Calculated properties

| Compound | Space group | System | Method | me* [m₀] | lab value |
|---|---|---|---|---|---|
| Yb4Sb2O | I4/mmm | - | r²SCAN+D4 | 0.17 | - |
| PtSnS4 | P3m1 | (0001) biaxial strain, ε = -2% | r²SCAN+rVV10 | 0.52 | - |
| germanium carbide | P3m1 | pressurized to 4 GPa | DFT (PBEsol) | 0.46 | - |
| face-centered cubic argon | - | (111) biaxial strain, ε = +1.6% | SCAN+rVV10 | 0.54 | unstrained Ar (solid, Fm-3m): electron mass = 0.5 m_e (from Wannier series of Xe impurity, impurity exciton spectra) |
| Bi2CaSiO6 | R3 | - | DFT (r2SCAN) | 0.74 | - |
| Cd6TiO8 | Fm-3m | at 2 GPa | hybrid DFT (HSE06) | 0.24 | - |
| C6H22Br4N2Sn | P-1 | at 4 GPa | rVV10 | 1.07 | - |
| Ta2Mg2O7 | C2/m | ε_[100] = -1.5%, uniaxial | DFT (r2SCAN) | 1.82 | - |